Simulation summary

ordered GeS0.5Se0.5 (P21/m), 2D slab, N = 2 layers / DFT-LDA / electron affinity: 3.81 eV